DFT results

We ran r²SCAN on WCoGdNaO$_{6}$ [P2$_{1}$, #4] and found that its density is 7.46 g/cm³, its energy above competing phases is 15 meV/atom and its cohesive energy is 5.98 eV/atom.

When spinel In$_{2}$ZnO$_{4}$ is calculated with r²SCAN, the density is 6.71 g/cm³, the energy above competing phases is 33 meV/atom and the cohesive energy is 4.28 eV/atom.

When In$_{3}$Pt$_{2}$Y$_{3}$ [P-62m, #189] is calculated with r²SCAN, the density is 8.92 g/cm³, the energy above competing phases is 20 meV/atom, the cohesive energy is 4.87 eV/atom and the states at Fermi level is 0.55 per eV per atom.

We ran r²SCAN on SnGd$_{2}$O$_{5}$ [Pnma, #62] and found that its density is 7.25 g/cm³ and its cohesive energy is 6.20 eV/atom.

We ran r²SCAN on Al$_{40}$InSc$_{23}$O$_{96}$ [C222, #21] and found that its density is 3.93 g/cm³, its energy above competing phases is 28 meV/atom and its cohesive energy is 6.65 eV/atom.

When Y4Al2O9 [P21/c] is calculated with r²SCAN, the density is 4.51 g/cm³, the energy above competing phases is 20 meV/atom and the cohesive energy is 6.98 eV/atom. In experiments on it, the density is 4.497 g/cm³ (ceramic, 99.5% dense, spark plasma sintered at 1800 C, Archimedes).

When SnHgAg$_{2}$Se$_{2}$S$_{2}$ [C2, #5] is calculated with r2SCAN+rVV10, the density is 6.11 g/cm³, the energy above competing phases is 29 meV/atom and the cohesive energy is 3.04 eV/atom.

We ran r2SCAN+U+rVV10 on CdI2-type NiO$_{2}$ and found that its density is 5.21 g/cm³ and its energy above competing phases is 156 meV/atom.